Cd₂ZnSe₃ (cadmium zinc selenide) (Imm2, no. 44), (0 1 0) slab, thickness t = 6.3 Å | Stillinger-Weber (force field) | surface energy 0.8 J/m2
W3MoC4 (P-6m2), (11-20) surface, 4.3 Å film | r2SCAN meta-GGA | surface energy 4.0 J/m2
SnS₂ (tin sulfide) (I4̄2d, no. 122), (1 1 0) slab, thickness t = 6.1 Å | DFT (PBEsol) | surface energy 0.3 J/m2
Hf2NbAg (P4/mmm), (110) surface, 9.5 Å film | SevenNet-l3i5 (machine-learned potential) | surface energy 1.3 J/m2
Ca₄Ga₂Al intermetallic (R3̄m, no. 166), (101̄1) slab, thickness t = 8.7 Å | r2SCAN meta-GGA | surface energy 0.9 J/m2
Ca₅Au₄Ge (calcium gold germanide) (P4/mmm, no. 123), (1 0 1) slab, thickness t = 10.4 Å | r2SCAN+SOC (remark: doubtful: it includes the strain energy of another functional's geometry) | surface energy 1.0 J/m2
Na₂ThP₂ (sodium thorium phosphide) (P3̄m1, no. 164), (112̄0) slab, thickness t = 10.9 Å | HSE06 hybrid DFT | surface energy 0.9 J/m2
(0 0 1)-oriented CaBiO₂Cl surface (P2₁/m, no. 11), thickness t = 14.9 Å | HSE06 hybrid DFT | surface energy 0.6 J/m2
RhPt intermetallic (P4/nmm, no. 129), (0 0 1) slab, thickness t = 7.7 Å | PET-MAD-S 1.6 (machine-learned potential) | surface energy 1.7 J/m2
(0 1 0)-oriented Zn₂SeTe surface (Cm, no. 8), thickness t = 10.4 Å | r2SCAN+D4 (remark: doubtful: it includes the strain energy of another functional's geometry) | surface energy 0.4 J/m2
Ta₃Mo₂ intermetallic (I4/mmm, no. 139), (1 1 0) slab, thickness t = 4.5 Å | N12 (remark: doubtful: it includes the strain energy of another functional's geometry) | surface energy 2.9 J/m2
Fe₅Ni₇ intermetallic (C2/m, no. 12), (1 0 0) slab, thickness t = 10.5 Å | DFT (PBEsol) | surface energy 2.7 J/m2
Au₂Pd₃Sn₂ intermetallic (C2/m, no. 12), (0 0 1) slab, thickness t = 6.5 Å | PET-OMAD-S (machine-learned potential) | surface energy 1.0 J/m2
InGa₂Sb₃ (indium gallium antimonide) (Cmc2₁, no. 36), (0 1 0) slab, thickness t = 11.4 Å | MACE-MPA-0 (machine-learned potential) | surface energy 0.3 J/m2
(1 0 0)-oriented SnGeSSe surface (Pmmn, no. 59), thickness t = 4.0 Å | r2SCAN meta-GGA (remark: doubtful: it includes the strain energy of another functional's geometry) | surface energy 0.1 J/m2
BaZn₂Al₅ intermetallic (Immm, no. 71), (1 0 0) slab, thickness t = 10.6 Å | PET-OMAD-S (machine-learned potential) | surface energy 0.7 J/m2